Calculated properties

Compound & Symmetry & System & Functional & Work function [eV] \\
\hline
Ba₃Ni₂O₇(001) & #139 & - & r2SCAN meta-GGA & 3.0 \\
Zr3As & P42/n & (110) surface & r2SCAN+rVV10 & 3.2 \\